Calculated properties

Q: What does PET-MAD-S 1.6 (machine-learned potential) give for Ti<sub>4</sub>Pt<sub>5</sub>Pd [P4/mmm]?
A: The bulk modulus is 178 GPa.

Q: What does PET-OMat-S (machine-learned potential) give for Ta<sub>3</sub>Nb<sub>2</sub>WC<sub>6</sub> [P3m1]?
A: The bulk modulus is 317 GPa.

Q: What does DFT-r2SCAN give for Ba2MgZnN [P4/mmm]?
A: The bulk modulus is 38 GPa.

Task: estimate the MACE-MPA-0 (machine-learned potential) result for Ti<sub>2</sub>RuNiAs<sub>2</sub> [I-42d].
Answer: bulk modulus 163 GPa

Q: What does PET-OMat-S (machine-learned potential) give for CuHgGe2P3As [P1]?
A: The bulk modulus is 69 GPa.

Task: estimate the rigid-ion Morse (force field) result for Sr2Zr3O8 [C2/m].
Answer: bulk modulus 99 GPa

Task: estimate the SevenNet-0 (machine-learned potential) result for Sr<sub>2</sub>CrF<sub>6</sub> [Cmce].
Answer: bulk modulus 54 GPa

Task: estimate the PET-MAD-S 1.6 (machine-learned potential) result for Ag<sub>2</sub>TiN<sub>2</sub> [P-3m1].
Answer: bulk modulus 150 GPa

Task: estimate the DFT-r2SCAN result for Nb2TiMo [P4/mmm] (on the lattice of Nb2WMo).
Answer: bulk modulus 185 GPa

Q: What does SevenNet-0 (machine-learned potential) give for Rb3SiTe3 [C2/m]?
A: The bulk modulus is 10 GPa.

Q: What does DFT-r2SCAN give for Ti2TaMoRh2 [P4mm]?
A: The bulk modulus is 173 GPa.

Task: estimate the PET-OMat-S (machine-learned potential) result for Fe<sub>10</sub>CoPt [P-1].
Answer: bulk modulus 157 GPa

Q: What does SevenNet-l3i5 (machine-learned potential) give for Ta5CuAl4 [P4/mmm]?
A: The bulk modulus is 167 GPa.

Task: estimate the DFT-r2SCAN result for MgTi<sub>4</sub>Ag<sub>2</sub>Zn [R-3m].
Answer: bulk modulus 103 GPa

Q: What does SevenNet-l3i5 (machine-learned potential) give for MnFeCd [Pnma]?
A: The bulk modulus is 90 GPa.

Task: estimate the DFT-r2SCAN result for Hf<sub>2</sub>Zr<sub>4</sub>FeSn<sub>2</sub> [Amm2].
Answer: bulk modulus 118 GPa

Task: estimate the PET-OMat-S (machine-learned potential) result for Co6AlGaSi4 [P6/mmm, No. 191].
Answer: bulk modulus 164 GPa

Task: estimate the DFT-PBEsol result for Ta4Nb3 [P6/mmm] (on the lattice of Ta4V3).
Answer: bulk modulus 312 GPa

Task: estimate the DFT-r2SCAN result for Fe<sub>4</sub>PtPd<sub>2</sub>Ni<sub>3</sub> [P4mm].
Answer: bulk modulus 194 GPa

Q: What does SevenNet-0+D3(BJ) (machine-learned potential) give for In<sub>4</sub>Al<sub>2</sub>P<sub>5</sub>As [P3m1]?
A: The bulk modulus is 70 GPa.

Task: estimate the DFT-r2SCAN result for Hf3VCo2Ge3 [Amm2].
Answer: bulk modulus 175 GPa

Q: What does DFT-PBEsol give for MgCd<sub>5</sub>S<sub>2</sub>Te<sub>4</sub> [P3m1]?
A: The bulk modulus is 45 GPa.

Q: What does PBEsol+D3(BJ) give for simple cubic Sn?
A: The bulk modulus is 61 GPa.
As measured, Sn (I41/amd) has a bulk modulus of 56.82 GPa (diamond anvil XRD).

Task: estimate the SevenNet-0 (machine-learned potential) result for Mg<sub>2</sub>CdS<sub>2</sub>Te [P3m1].
Answer: bulk modulus 59 GPa

Task: estimate the DFT-r2SCAN result for MgGd<sub>3</sub>O [R-3m].
Answer: bulk modulus 68 GPa

Task: estimate the rVV10 result for ZrCu<sub>4</sub>Al<sub>8</sub> [I4/mmm].
Answer: bulk modulus 111 GPa

Task: estimate the Stillinger-Weber (force field) result for HgZn<sub>5</sub>S<sub>5</sub>Se [P3m1].
Answer: bulk modulus 82 GPa

Q: What does PET-OMAD-S (machine-learned potential) give for La<sub>4</sub>AgAuGa<sub>4</sub> [Cm]?
A: The bulk modulus is 62 GPa.

Q: What does DFT-PBEsol give for MgH<sub>12</sub>TeO<sub>9</sub> [R3]?
A: The bulk modulus is 40 GPa.

Q: What does DFT-r2SCAN give for Sr2Ag2MgO2Se2 [I4/mmm]?
A: The bulk modulus is 73 GPa.

Task: estimate the HISS result for CaPd2GeSi [P4/nmm].
Answer: bulk modulus 105 GPa

Task: estimate the DFT-PBEsol result for CdZn<sub>3</sub>S<sub>3</sub>Se [P3m1].
Answer: bulk modulus 69 GPa